First-principles data

Task: estimate the r²SCAN+rVV10 result for the reaction Si-N + H2 → Si-H + H-N of one molecule with one Si-N bond in glassy Si3N4 (reaction product for a single bond of length 1.79 Å selected for low TS energy, target Si bound to 4 N, departing N bound to 3 Si at 108° and 123° from the bond) (remark: a learned potential made the glass).
Answer: Bader charge of the attacked Si 2.93 e, Bader charge of the leaving N -1.96 e, Bader charge of the molecule's attacking H -0.67 e and Bader charge of the transferred H 0.44 e

Task: estimate the r²SCAN+rVV10 result for the reaction Si-O + H2O → Si-OH + H-O of one molecule with one Si-O bond in amorphous SiOCN containing 11 atomic percent hydrogen (modeled as Si40O40N18C10H14) (at one 1.63 Å bond picked as typical, with the attacked Si bonded to 2 O, 1 N and 1 C, and the leaving O to 2 Si at an angle of 126° to the bond, before the molecule comes) (remark: the glass is a bond-switching model).
Answer: Bader charge of the attacked Si 3.05 e and Bader charge of the leaving O -1.64 e

Task: estimate the r²SCAN+rVV10 result for the reaction Si-O + H2O → Si-OH + H-O of one molecule with one Si-O bond in glassy Al2SiO5 (transition state for attack on a representative 1.6 Å Si–O bond, attacked Si coordinated by 4 O, leaving O by 2 Si at 137° to that bond) (remark: a learned potential made the glass; other bonds change too; the attacked bond doesn't fully break; a higher saddle may lie on the way).
Answer: Bader charge of the attacked Si 3.23 e, Bader charge of the leaving O -1.51 e, Bader charge of the molecule's O -1.49 e and Bader charge of the transferred H 0.67 e

Task: estimate the r²SCAN+rVV10 result for the reaction Si-CH3 + HCl → Si-Cl + CH4 of one molecule with one Si-CH3 bond in methyl-terminated OSG (SiCOH) with Me/Si = 1.0 (Si22C22O33H66 cell) (pre-reaction complex at one representative 1.84 Å Si–C bond, attacked Si coordinated by 3 O and 1 C, leaving C by 3 H and 1 Si at 110°, 111° and 112° to that bond) (remark: the glass is a bond-switching model).
Answer: Bader charge of the attacked Si 3.16 e, Bader charge of the leaving C -0.73 e, Bader charge of the molecule's Cl -0.36 e and Bader charge of the transferred H 0.35 e

Q: What does r²SCAN+rVV10 give for the reaction Si-O + HCl → Si-Cl + H-O of one molecule with one Si-O bond in PSG with a 1:8 P:Si atomic ratio (modeled as Si32P4O74) (in the cleavage product of an individual 1.63 Å Si–O bond chosen for a low-lying transition state, target Si bearing 4 O, departing O shared by 2 Si, bridging angle 137°) (remark: the glass is a bond-switching model)?
A: The Bader charge of the attacked Si is 3.19 e, the Bader charge of the leaving O is -1.46 e, the Bader charge of the molecule's Cl is -0.75 e and the Bader charge of the transferred H is 0.65 e.

Q: What does r²SCAN+rVV10 give for the reaction Si-H + H2 → Si-H + H2 of one molecule with one Si-H bond in a-SiCN:H with 39 at.% H (modeled as Si36N22C28H54) (at one 1.48 Å bond picked for a low transition state, with the attacked Si bonded to 1 H and 3 C, and the leaving H to 1 Si, at the transition state) (remark: the glass is a bond-switching model; other bonds change too; the highest of 2 saddles)?
A: The Bader charge of the attacked Si is 2.73 e, the Bader charge of the leaving H is -0.25 e, the Bader charge of the molecule's attacking H is -0.60 e and the Bader charge of the transferred H is 0.15 e.

Task: estimate the r²SCAN+rVV10 result for the reaction Si-F + NH3 → Si-NH2 + HF of one molecule with one Si-F bond in amorphous fluorinated silicon oxide (SiOF) with 7 at.% fluorine (simulation cell Si36F8O68) (at one 1.58 Å bond picked as typical, with the attacked Si bonded to F at 1.58, O at 1.61, O at 1.61 and O at 1.61 Å, and the leaving F to 1 Si, at the transition state) (remark: the glass is a bond-switching model).
Answer: Bader charge of the attacked Si 3.23 e, Bader charge of the leaving F -0.81 e, Bader charge of the molecule's N -1.52 e and Bader charge of the transferred H 0.60 e

Q: What does r²SCAN+rVV10 give for the reaction Si-OH + HF → Si-F + H2O of one molecule with one Si-OH bond in amorphous Si36O75H6 cell representing SiO2 with one OH per six silicon atoms (at one 1.61 Å bond picked as typical, with the attacked Si bonded to 4 O, and the leaving O to 1 H and 1 Si at an angle of 119° to the bond, with the molecule beside it, before it reacts) (remark: the glass is a bond-switching model)?
A: The Bader charge of the attacked Si is 3.26 e, the Bader charge of the leaving O is -1.46 e, the Bader charge of the molecule's F is -0.78 e and the Bader charge of the transferred H is 0.75 e.

Q: What does r²SCAN+rVV10 give for the reaction Si-C + HF → Si-F + H-C of one molecule with one Si-C bond in non-crystalline silicon oxycarbide containing 9 atom % C but no H (simulation cell Si42C10O64) (at one 1.97 Å bond picked for a low transition state, with the attacked Si bonded to 2 O and 2 C, and the leaving C to 4 Si at angles of 84°, 104° and 129° to the bond, with the molecule beside it, before it reacts) (remark: the glass is a bond-switching model)?
A: The Bader charge of the attacked Si is 3.02 e, the Bader charge of the leaving C is -2.68 e, the Bader charge of the molecule's F is -0.80 e and the Bader charge of the transferred H is 0.76 e.

Q: What does r²SCAN+rVV10 give for the reaction Si-O + H2O → Si-OH + H-O of one molecule with one Si-O bond in organosilicate glass (SiCOH) with one methyl group to three Si (modelled as Si30C10O55H30) (at one 1.62 Å bond picked as typical, with the attacked Si bonded to 4 O, and the leaving O to 2 Si at an angle of 132° to the bond, at the transition state) (remark: the glass is a bond-switching model)?
A: The Bader charge of the attacked Si is 3.27 e, the Bader charge of the leaving O is -1.53 e, the Bader charge of the molecule's O is -1.37 e and the Bader charge of the transferred H is 0.67 e.

Q: What does r²SCAN+rVV10 give for the reaction Si-CH3 + H2O → Si-OH + CH4 of one molecule with one Si-CH3 bond in organosilicate glass (SiCOH) with two methyl groups to three Si (modelled as Si27C18O45H54) (at one 1.83 Å bond picked as typical, with the attacked Si bonded to 3 O and 1 C, and the leaving C to 3 H and 1 Si at angles of 108°, 111° and 113° to the bond, in the product) (remark: the glass is a bond-switching model)?
A: The Bader charge of the attacked Si is 3.26 e and the Bader charge of the molecule's O is -1.46 e.

Q: What does r²SCAN+rVV10 give for the reaction Si-O + HF → Si-F + H-O of one molecule with one Si-O bond in BPSG dielectric containing three boron and two phosphorus atoms per 14 silicon atoms (represented by Si28B6P4O75) (at one 1.61 Å bond picked for a low product, with the attacked Si bonded to 4 O, and the leaving O to 1 B and 1 Si at an angle of 130° to the bond, in the product) (remark: the glass is a bond-switching model)?
A: The Bader charge of the attacked Si is 3.26 e, the Bader charge of the leaving O is -1.44 e, the Bader charge of the molecule's F is -0.85 e and the Bader charge of the transferred H is 0.64 e.